Computed values

rhombohedral ordered AgGaS0.5Se1.5 in R3m, no. 160; HSE06+D3(BJ) (remark: doubtful: it includes the strain energy of another functional's geometry); formation energy 0.01 eV/atom
rhombohedral Nb2GaC in R3m, no. 160; PBEsol; density of states within about 0.2 eV of the Fermi level 0.387 states/eV per atom; mean Fermi velocity 4.787 10⁵ m/s
orthorhombic SrNi2Si in Pmmn, no. 59; r²SCAN (remark: without LO-TO splitting); highest zone-center phonon 397 cm-1
monoclinic Sr6AsN in C2/m, no. 12; PBEsol; formation energy -0.50 eV/atom
Ga2Te5 in I4/m; r²SCAN; density 5.633 g/cm³; mean distance to the nearest neighbour 2.707 Å; lattice constant a 8.139 Å; lattice constant c 6.919 Å; mean distance from the Ga site to its 4 nearest neighbours 2.652 Å [measured: density 5.85 g/cm³ (tetragonal), a = 7.913, c = 6.848 Å (tetragonal)]
hexagonal LiPtGa in P6_3/mmc, no. 194, in the ZrPtGa lattice; PBEsol; lowest optical phonon at the zone centre (negative if imaginary) -76.62 cm⁻¹
monoclinic NaLi2TaSSe3 in Cm, no. 8; PBEsol; formation energy -1.00 eV/atom
tetragonal Na2GeN2 in I4/mmm, no. 139, (100) in-plane biaxial strain of +1.5%, no out-of-plane cell relaxation; SOGGA; lowest optical phonon at the zone centre (negative if imaginary) 102.4 cm⁻¹
monoclinic ScVO4 in P2/c, no. 13; r²SCAN; lowest optical phonon at the zone centre (negative if imaginary) 72.06 cm⁻¹; mean lattice thermal conductivity at 300 K 3.845 W/(m K); mean lattice thermal conductivity at 300 K with a single isotope of each element 3.846 W/(m K)
Ba2Ta2O7 in Imma, +2.4% shear strain between [001] and [010]; PBEsol; lowest optical phonon at the zone centre (negative if imaginary) -32.61 cm⁻¹; mean electronic relative permittivity 4.999; long-wavelength refractive index (mean over directions) 2.236
SnGe5 in P3m1, at 1.5 GPa; r²SCAN; lattice constant a 4.094 Å; lattice constant c 10.05 Å; density 5.488 g/cm³; mean distance to the nearest neighbour 2.469 Å; shortest distance from Sn to its first shell of neighbours 2.560 Å; longest distance from Sn to its first shell of neighbours 2.629 Å
tetragonal CaScTiPt2 in I-4m2, no. 119; vdW-DF; density of states within about 0.2 eV of the Fermi level 0.908 states/eV per atom
tetragonal MgZr4Ag in P4/mmm, no. 123; r²SCAN; volume 22.3 Å³/atom
KNaTl2I4 in P2/m, +3% uniaxial strain along [100], other dimensions held; GW (G0W0 from r2SCAN); calculated band gap 4.51 eV
tetragonal ordered K0.5Li0.5MgBi in P4mm, no. 99; PBEsol; volume 30.9 Å³/atom
triclinic Ru3As7P5 in P1, no. 1; PBE0; calculated smallest direct gap 2.361 eV